DFT results

the reaction Zr(CH2)(CH3)Cp2* → Zr(CH3)Cp2* + CH2* on Al-terminated D023-ZrAl3(110) was studied in r2SCAN+rVV10//rev-vdW-DF2 (remark: this method puts whole depositions too far uphill), where its reaction energy at infinite separation of the adsorbed species equals -0.14 eV.
Within RPBE//rev-vdW-DF2, the reaction MoO(OH)Cl2* + H* → MoOCl2* + H2O* on Mo/Si-terminated tetragonal MoSi2(110) (remark: this method puts whole depositions too far uphill) is found to have a reaction energy at infinite separation of the adsorbed species of 0.39 eV.
Within optB88-vdW//rev-vdW-DF2, SiH$_3$Cl* dissociation to SiH$_2$Cl* + H* over Si-precovered, Si-terminated tetragonal WSi$_2$(112) (14.5 adatoms/nm²) (cell cross-section 1.24 nm^2) (remark: not checked against measurements; the surface itself rearranges; the layer rearranges into a lower form than its reference; an adsorbed state may be short-lived; the search may have missed a lower arrangement of the layer) is found to have a reaction energy at infinite separation of the adsorbed species of -1.63 eV.
the reaction Al(hfac)Cl2* → Al(hfac)Cl* + Cl* on Al/Cu-terminated η2-CuAl(001) (axes b < c < a) (hfac: hexafluoroacetylacetonate) was studied in rev-vdW-DF2 (remark: this method puts whole depositions too far uphill), where its reaction energy at infinite separation of the adsorbed species equals -0.27 eV.
the reaction H2O* → OH* + H* on Si-terminated PtSi(011) (axes b < a < c) precovered with 15.8 Si per nm² (1.58 nm² cell) was studied in RPBE//rev-vdW-DF2 (remark: not checked against measurements; the surface itself rearranges; the layer rearranges into a lower form than its reference; an adsorbed state may be short-lived; the search may have missed a lower arrangement of the layer), where its reaction energy at infinite separation of the adsorbed species equals -1.55 eV.
Within PBE0-D3(BJ) on r2SCAN+rVV10 geometries, the reaction Si-O + CH3OH → Si-OCH3 + H-O of one molecule with one Si-O bond in porous methylated silica glass (SiCOH) containing two CH3 groups per three Si (modeled by Si$_{27}$C$_{18}$O$_{45}$H$_{54}$) (single site chosen for a low-energy transition state: bond length 1.64 Å, Si under attack with 3 O and 1 C neighbors, departing O with 2 Si neighbors and a bond angle of 128°) (remark: the same calculation in r2SCAN+rVV10 missed its lab check on reaction energies; the glass is a bond-switching model) is found to have a Δ$_r$E relative to the infinitely separated molecule and glass, negative if exoergic of -0.33 eV.
Within rev-vdW-DF2 on r2SCAN+rVV10 geometries, the reaction Al-N + H2 → Al-H + H-N of one molecule with one Al-N bond in amorphous Al$_3$O$_3$N network (reaction at Al having 1 Al–O and 3 Al–N bonds, cleaving a representative 1.89 Å bond to N that is 4-fold coordinated by Al at 82°, 88° and 114° to the cleaved bond) (remark: the same calculation in r2SCAN+rVV10 missed its lab check on reaction energies; a learned potential made the glass; other bonds change too; the search is unsure in glasses with a metal; the attacked bond doesn't fully break) is found to have a Δ$_r$E relative to the infinitely separated molecule and glass, negative if exoergic of 1.64 eV.
Within RPBE//rev-vdW-DF2, HCOOH* → HCO* + OH* on the Ir(211) surface with 1.6 (Cp) nm⁻² preadsorbed (cell cross-section 1.82 nm^2) (remark: not checked against measurements) is found to have a reaction energy at infinite separation of the adsorbed species of -0.76 eV.
The reaction B-O + H2 → B-H + H-O of one molecule with one B-O bond in borosilicate glass (Si$_{30}$B$_8$O$_{72}$ model, Si:B = 15:4) (for cleavage of an individual 1.37 Å B–O bond chosen for a low-lying transition state, target B bearing 3 O, departing O shared by 1 B and 1 Si, bridging angle 125°) was studied in rev-vdW-DF2 on r2SCAN+rVV10 geometries (remark: the same calculation in r2SCAN+rVV10 missed its lab check on reaction energies; the glass is a bond-switching model; the attacked bond doesn't fully break), where its Δ$_r$E relative to the infinitely separated molecule and glass, negative if exoergic equals 0.88 eV.
the decomposition of adsorbed Al(CH$_3$CH(CH$_2$)CH$_3$)3F to adsorbed Al(CH$_3$CH(CH$_2$)CH$_3$)3 and adsorbed F on RuAl(110) terminated by both Al and Ru was studied in RPBE//rev-vdW-DF2 (remark: this method puts whole depositions too far uphill), where its reaction energy at infinite separation of the adsorbed species equals 0.01 eV.
the Langmuir–Hinshelwood reaction of Ta(CH$_3$O)$_5$(NH$_2$)* with H* yielding Ta(CH$_3$O)$_4$(NH$_2$)* and CH$_3$OH* on N-terminated epsilon-TaN(10$\bar{1}$1) was studied in optB88-vdW//rev-vdW-DF2 (remark: this method puts whole depositions too far uphill; a bond is so stretched that an adsorbate may be little more than its pieces), where its reaction energy at infinite separation of the adsorbed species equals -0.19 eV.
Within rev-vdW-DF2, the reaction Ti(N(CH3)2)4* + H* → Ti(N(CH3)2)3* + HN(CH3)2* on Si/Ti-terminated Ti5Si3(0001) (remark: this method puts whole depositions too far uphill; the program warned about an electronic state) is found to have a reaction energy at infinite separation of the adsorbed species of 0.36 eV.
Within RPBE//rev-vdW-DF2, the reaction AlH(EtCp)* → Al(EtCp)* + H* on Al-terminated NiAl(100) (remark: this method puts whole depositions too far uphill; an adsorbate's ring lies on the surface, and has nearly left its metal) is found to have a reaction energy at infinite separation of the adsorbed species of 0.00 eV.
The reaction Zn-O-H* + TiCl4 → Zn-O-TiCl3* + HCl (next cycle's ligand exchange; following O-H* + ZnMe2 → O-ZnMe* + CH4 and then O-ZnMe* + H2O → O-Zn(OH)* + CH4; the grafted Zn is bonded to one O and one OH of the surface) on α-cristobalite SiO2(101) with 4.9 single silanols per nm² (1.63 nm² cell) was studied in HSE06-D3(BJ)//r2SCAN+rVV10 (remark: not checked against measurements; other bonds change too), where its reaction energy with reactants and products at infinite separation equals -0.58 eV, its energy change on going from infinitely separated reactants to surface-bound products, before any desorb equals -0.89 eV and its gaseous product desorption energy equals 0.31 eV.
Within RPBE//rev-vdW-DF2, the dissociation step *CC(O)CHCO → *OCCHCO + *C on the (100) facet of Rh (remark: not checked against measurements) is found to have a reaction energy at infinite separation of the adsorbed species of -0.46 eV.
Within ωB97M-V//r2SCAN+rVV10, the ligand transfer Cl* + Ga(CH3)3 → CH3* + GaCl(CH3)2, which hands CH3 to a top Cu atom (originally bonded to 3 Cl) on CuCl(110) surface (1.60 nm^2 surface supercell) (remark: not checked against measurements; other bonds change too; the whole slab distorted, so it may not be the real surface) is found to have an E(adsorbed products) − E(separated reactants) of -0.04 eV.